With r2SCAN, we obtain for Zn₉Ru₂La₃ (C2/m, No. 12) an electronic DOS in a window of about ±0.4 eV centered on the Fermi energy of 0.605 states/eV per atom. With r2SCAN-L, we obtain for a freestanding sheet of WNb₂S₆ (C2/m, No. 12) (1-layer slab) (remark: doubtful) an electronic DOS in a window of about ±0.2 eV centered on the Fermi energy of 0.357 states/eV per atom. Calculations on Br incorporated on the Se sublattice (Br_Se) in ZnCd₂SeTe₂ (Cm, No. 8) (substitution level 1/6) with HSE06 (remark: doubtful: it includes the strain energy of another functional's geometry) yield an energy of substitution of 1.48 eV. Calculations on a (110)-oriented film of Mn₃MoTi₂ (~8 Å thick, outermost Mn replaced by Co) with PBEsol yield a workfunction of 4.49 eV. With AM05, we obtain for VMn₂PO₇ (Cm, No. 8) a largest single-site spin moment (m_max) of 4.025 μ_B. With HISS, we obtain for a (001)-oriented film of InAgSr₃ (~11 Å slab cut parallel to {110} of the tetragonal parent structure, with Ga occupying the outermost In sites) a workfunction of 2.89 eV. Calculations on a freestanding sheet of SnAt₂ (P6₃mc, No. 186) (1-layer slab) with r2SCAN yield a calculated bandgap energy of 1.84 eV. Calculations on Pb incorporated on the Al sublattice (Pb_Al) (site 1 of 2) in Zr₂Al₄C₅ (C2/m, No. 12) (substitution level 1/12) with PBEsol (remark: doubtful: it relaxed to a cell whose proportions differ from the given one's by over 8%) yield an energy of substitution of 3.71 eV. Calculations on neutral antisite Ag on the Y sublattice (Ag_Y) in CuAgScY (P4mm, No. 99) (pure-element reservoirs, 32-atom supercell) with PBEsol yield a defect formation enthalpy ΔH_f of 0.63 eV. Calculations on Bi₂Au₃Mg₈ (Cmmm, No. 65) with SevenNet-l3i5 (machine-learned potential) yield an E_f of -0.36 eV/atom. With r2SCAN, we obtain for Ca4Ru2CoIrSn8 (Cm) a mean separation ⟨d⟩ between iridium and its 9 closest neighbors of 2.889 Å and a mean separation ⟨d⟩ between cobalt and its 9 closest neighbors of 2.832 Å. Calculations on ordered Mg₀.₅Hg₀.₂₅Zn₀.₂₅S (I4̄2m, No. 121) with PET-OMat-S+D3(BJ) (machine-learned potential) yield an E_f of -1.01 eV/atom. With r2SCAN+rVV10, we obtain for Co incorporated on the Pd sublattice (Co_Pd) in InPd₄Sr (F4̄3m, No. 216) (substitution level 1/16) an energy of substitution of 0.88 eV. Calculations on neutral antisite Ga on the Sc sublattice (Ga_Sc) (site 2 of 2) in Al₂GaSc₃N₆ (P3̄m1, No. 164) (periodic cell with 48 atoms) with N12 yield a calculated widest gap in the density of states around E_F of 1.022 eV and a calculated E_gap (HOMO-LUMO) of 1.022 eV. Calculations on a neutral Cd vacancy (V_Cd) (site 3 of 4) in ZnCd₂S₂Se (Cm, No. 8) (periodic cell with 24 atoms) with r2SCAN yield an average outward breathing displacement of the defect's nearest neighbours of -0.205 Å and a displacement d_max of the most displaced host atom of 0.248 Å. Calculations on Co₂V₃Zr (Fmm2, No. 42) with PET-OMat-S (machine-learned potential) yield a volume of 14.0 Å^3/atom. With PBEsol, we obtain for a neutral Zn vacancy (8-fold site) in Ca2Pt4Zn3Sn (P-4m2) (30-atom cell) an electronic DOS in a window of about ±0.4 eV centered on the Fermi energy of 0.356 states/eV per atom. With r2SCAN+SOC, we obtain for a Ga₆PAs₅(100) slab (C2, No. 5) (t_film = 17.9 Å) a calculated bandgap energy of 1.16 eV. As measured, AlHf3N (phase not stated) has a shear modulus of 100 GPa (ceramic) and a Young's modulus of 246 GPa (ceramic). With PET-OMAD-S (machine-learned potential), we obtain for AlHf₃N (Cmcm, No. 63) an arithmetic mean of the Voigt and Reuss shear moduli of 82.28 GPa, a modulus of elasticity (Hill average) of 206.4 GPa, a Poisson's ratio ν_H in the Hill approximation of 0.254, a v_L (polycrystal) of 4.620 km s⁻¹, a transverse sound velocity v_t of the polycrystalline aggregate of 2.652 km s⁻¹ and a Debye temperature from elastic constants of 345.4 K. With rVV10, we obtain for PdNbTaS₆ (Cm, No. 8) an electronic DOS in a window of about ±0.4 eV centered on the Fermi energy of 0.159 states/eV per atom, an arithmetic mean of the Voigt and Reuss shear moduli of 24.13 GPa, a modulus of elasticity (Hill average) of 61.87 GPa, a Γ-point frequency of the computational cell's topmost phonon branch of 372.0 1/cm, an enthalpy of mixing ΔH_mix from the C2/m end members Ta₂PdS₆ and Nb₂PdS₆ of 0.079 meV per atom and a Poisson's ratio ν_H in the Hill approximation of 0.282. With HSE06+D3(BJ), we obtain for Br substituting for Se (site 4 of 4) in TaW3Se8 (Imm2) (1 in 16) an electronic DOS in a window of about ±0.4 eV centered on the Fermi energy of 0.149 states/eV per atom. Calculations on Al incorporated on the Sn sublattice (Al_Sn) (next to 2 Ag, 6 Cu and 4 Ni) in Sn₃Cu₄AgNi₄ (Cm, No. 8) (substitution level 1/9) with r2SCAN+SOC (remark: doubtful: it includes the strain energy of another functional's geometry) yield an energy of substitution of -0.96 eV. Calculations on Ag incorporated on the Zn sublattice (Ag_Zn) in ordered Mg₀.₂₅Hg₀.₅Zn₀.₂₅Te (P3m1, No. 156) (substitution level 1/4) with r2SCAN yield an energy of substitution of 1.14 eV. With PBEsol, we obtain for neutral antisite Sb on the P sublattice (Sb_P) (site 3 of 3) in Al₂B₂P₃Sb (R3m, No. 160) (pure-element reservoirs, 32-atom supercell) a defect formation enthalpy ΔH_f of 0.51 eV.